Calculations on LiPtGa2 [Fm-3m] with PBE yield a N(E) within ~0.2 eV of E_F of 0.224 states/eV per atom and a ⟨v_F⟩ of 10.78 10⁵ m/s.
With PBEsol, we obtain for layered lithium cobalt dioxide (remark: doubtful) a static dielectric constant ε_0 of 16.